Within r2SCAN molecular dynamics, one impact of a neutral 25 eV Ar atom on hydroxylated monoclinic HfO2(001), with 7.6 bridging OH per nm², after adding 7.6 HF per nm² (incident at 0° to the surface normal, trajectory 1.80 Å from H (height 0.1 Å above the top) and 0.96 Å from F (depth 0.9 Å below the top), 0 K slab) (remark: not checked against measurements; one trajectory, not a mean) is found to have an exit angle of the H2O ejected from the front (from the normal) of 41 degrees, a θ_f (scattered Ar, from normal) of 1 ° and an angular deflection of the scattered argon from its initial direction of 179 °.